Calculated properties

[rVV10] CuAgS2C2O6F6 (R3): CBM effective mass = 1.03 m0